DFT results

Calculations on Ti6In2N (space group P-3m1) with DFT-r2SCAN yield an elastic stiffness constant C11 of 200 GPa, an elastic stiffness constant C12 of 74.2 GPa, an elastic stiffness constant C13 of 69.1 GPa, an elastic stiffness constant C33 of 252 GPa, an elastic stiffness constant C44 of 63.5 GPa and an elastic stiffness constant C14 of -14.5 GPa.
Calculations on Ba3Pd4Au4 (space group I-43m) with DFT-r2SCAN yield a colour parameter L* of 78, an a* (CIELAB colour) of 2, a CIELAB b* of 3 and a C* (CIELAB color) of 3.
With DFT-r2SCAN, we obtain for MgTa3Ru4 (space group I4/mmm) a bulk elastic modulus of 242 GPa.
With r²SCAN+rVV10, we obtain for CsLa2CuSe3S (space group Cmcm) a convex hull distance ΔE_hull of 11 meV per atom, a cohesive energy per atom of 4.93 eV atom⁻¹ and a crystal density of 5.30 g/cm3.